{"compound": "trigonal Sr2Ag2PBi", "space_group": "P3m1, trigonal", "system": "(11-20) slab, 6.9 Å thick layer", "method": "HSE06", "electron affinity (EA) [eV]": 2.72}
{"compound": "tetragonal BeCdSn2As4", "space_group": "I-4, tetragonal", "system": "(100) slab, 14.5 Å thick layer", "method": "optPBE-vdW", "electron affinity (EA) [eV]": 4.10}
{"compound": "monoclinic Pb5SSe3Te", "space_group": "Cm, monoclinic", "system": "(010) slab, 8.7 Å thick layer", "method": "HSE06", "electron affinity (EA) [eV]": 3.29}
{"compound": "orthorhombic BaCaCdSb2", "space_group": "Cmc21, orthorhombic", "system": "(100) slab, 9.4 Å thick layer", "method": "WC", "electron affinity (EA) [eV]": 2.62}
{"compound": "Mg2Al2S2Se3", "system": "freestanding sheet", "method": "TPSS", "electron affinity (EA) [eV]": 3.03}
{"compound": "tetragonal CsHS (cesium bisulfide)", "space_group": "I4/m, tetragonal", "system": "(101) slab, 6.0 Å thick layer", "method": "HSE06", "electron affinity (EA) [eV]": 1.05}
{"compound": "Sb2SeS2", "system": "freestanding sheet", "method": "r2SCAN+D4", "electron affinity (EA) [eV]": 4.22}
{"compound": "BaMoO4", "space_group": "P21/m", "system": "(001) surface, 14.9 Å film", "method": "PBEsol", "electron affinity (EA) [eV]": 1.70}
{"compound": "BaAsF", "space_group": "C2/m", "system": "(010) surface, 8.9 Å film", "method": "r2SCAN+rVV10", "electron affinity (EA) [eV]": 2.15}
{"compound": "orthorhombic BiAlO3", "space_group": "Pcca, orthorhombic", "system": "(001) slab, 4.9 Å thick layer", "method": "PBEsol", "electron affinity (EA) [eV]": 2.67}
{"compound": "Ag2GaBO4", "space_group": "I-4", "system": "(100) surface, 7.3 Å film", "method": "r2SCAN", "electron affinity (EA) [eV]": 4.41}
{"compound": "tetragonal Li2SrSnSe4", "space_group": "I-42m, tetragonal", "system": "(100) slab, 3.5 Å thick layer", "method": "TASK", "electron affinity (EA) [eV]": 3.19}
{"compound": "KSrBr3", "space_group": "Cmcm", "system": "(110) surface, 12.6 Å film", "method": "r2SCAN", "electron affinity (EA) [eV]": 2.09}
{"compound": "orthorhombic CdHg2S3", "space_group": "Imm2, orthorhombic", "system": "(100) slab, 10.4 Å thick layer", "method": "HSE06", "electron affinity (EA) [eV]": 4.55}
{"compound": "monoclinic Hf3S4SeTe", "space_group": "Cm, monoclinic", "system": "freestanding sheet, layer count 2", "method": "HSE12s", "electron affinity (EA) [eV]": 4.90}
{"compound": "orthorhombic GeO (germanous oxide)", "space_group": "Pmn21, orthorhombic", "system": "freestanding sheet, layer count 4", "method": "LDA", "electron affinity (EA) [eV]": 3.77}
{"compound": "In3SeF7", "system": "Br_F defect (site 1 of 3) in a sheet, 1 out of 21", "method": "HISS", "remark": "doubtful", "electron affinity (EA) [eV]": 3.61}
{"compound": "zircon-type cerium(IV) orthosilicate", "system": "(110) slab, 9.9 Å thick layer", "method": "PBEsol", "electron affinity (EA) [eV]": 5.83}
{"compound": "orthorhombic TlI3 (thallous triiodide)", "space_group": "Pnma, orthorhombic", "system": "(001) slab, 4.8 Å thick layer", "method": "optPBE-vdW", "electron affinity (EA) [eV]": 4.21}
{"compound": "tetragonal B2CS", "space_group": "I-42d, tetragonal", "system": "(110) slab, 7.3 Å thick layer", "method": "HSE06", "electron affinity (EA) [eV]": 4.03}
{"compound": "Hf3S4Se2", "space_group": "P31m", "system": "sheet, 4 layers", "method": "r2SCAN+D3(BJ)", "remark": "doubtful", "electron affinity (EA) [eV]": 5.03}
{"compound": "monoclinic PbZrO3 (lead(II) zirconate)", "space_group": "P21/c, monoclinic", "system": "(010) slab, 11.1 Å thick layer", "method": "r2SCAN+rVV10", "electron affinity (EA) [eV]": 2.02}
{"compound": "monoclinic In2AlAs3", "space_group": "C2, monoclinic", "system": "(100) slab, 18.9 Å thick layer", "method": "r2SCAN", "electron affinity (EA) [eV]": 4.09}
{"compound": "CuSbSe", "space_group": "Pnma", "system": "(010) surface, 6.1 Å film", "method": "PBEsol", "electron affinity (EA) [eV]": 4.41}